Simulation summary

| crystal | system | theory | remark | initial-state Al 2p binding-energy shift caused by the defect (one atom 3.2 Å from the defect's centre) [eV] | initial-state Al 2p binding-energy shift caused by the defect (one atom 3.3 Å from the defect's centre) [eV] | initial-state O 1s binding-energy shift caused by the defect (one atom 3.4 Å from the defect's centre, the lower in value of 2 sorts there) [eV] | initial-state O 1s binding-energy shift caused by the defect (one atom 3.4 Å from the defect's centre, the higher in value of 2 sorts there) [eV] |
|---|---|---|---|---|---|---|---|
| Al0.25Ga0.75N(0001)–Al2O3 interface structure | O vacancy (charge +2; 3.2 Å into the amorphous Al2O3 from the interface at the N face (000-1) of Al0.25Ga0.75N; nearest its centre are O at 2.4 Å, Al at 2.4 Å and Al at 2.5 Å) in a stack | PBEsol on HSE06 geometries | atoms' shifts narrowly missed their lab check; one small model of the interface; the glass has partly ordered; includes a wider rearrangement of the stack; atoms move off their sites | 0.71 | 0.82 | -0.05 | 0.90 |